{"compound": "2 × 1 H-covered (001) surface of cubic 3C-SiC", "system": "neutral P atom on C's site, 1.52 nm² surface cell", "method": "r²SCAN+rVV10", "remark": "a carrier lies partly on the slab's underside", "mean P–host bond length with P one atomic layer below the topmost layer [angstrom]": 2.21, "average P–host bond length, fourth atomic layer, between dimer rows [angstrom]": 2.17, "average length of the P–host bonds in the fourth atomic layer, directly beneath a dimer row [angstrom]": 2.15, "average bond length between a P atom in the sixth atomic layer and its host neighbors [angstrom]": 2.15, "mean length of the P atom's bonds to the host (in the eighth atomic layer) [Å]": 2.16}
{"compound": "H-covered GaN(000-1)", "system": "neutral P atom on N's site, H on three top atoms in four, 1.05 nm² cell", "method": "r²SCAN+rVV10", "mean length of the P atom's bonds to the host (in the top atomic layer (a covered site)) [Å]": 2.27, "mean P–host bond length, layer 1, threefold site [angstrom]": 2.28, "mean distance from P in the third atomic layer to its bonded host neighbours [angstrom]": 2.23, "average P bond length to host neighbours, 5th atomic layer [angstrom]": 2.21}